{"compound": "Y2RuNiZn", "space_group": "Imm2", "system": "+2% biaxial strain in the (001) plane", "method": "DFT-r2SCAN", "a-axis length [Å]": 4.196, "unit cell dimension b [Å]": 8.427, "c lattice constant [Å]": 5.506, "mass per unit volume [g/cc]": 6.874, "mean nearest-neighbour distance [Å]": 2.623, "minimum first-shell distance around Zn [Å]": 2.554}
{"compound": "VCo2Zn", "space_group": "P4/mmm", "system": "+3% shear strain between [110] and [001]", "method": "DFT-r2SCAN", "frequency of the lowest Γ-point optical mode (negative values denote imaginary frequencies) [cm⁻¹]": 180.2}
{"compound": "SrPbCdO2ICl", "space_group": "No. 8", "method": "MACE-MPA-0 (machine-learned potential)", "frequency of the lowest Γ-point optical mode (negative values denote imaginary frequencies) [cm⁻¹]": 51.37}
{"compound": "Sr2CN2BrI", "space_group": "Cm", "method": "DFT-PBEsol", "frequency of the lowest Γ-point optical mode (negative values denote imaginary frequencies) [cm⁻¹]": 59.14, "average high-frequency dielectric constant": 3.580, "polarization-averaged long-wavelength refractive index": 1.892}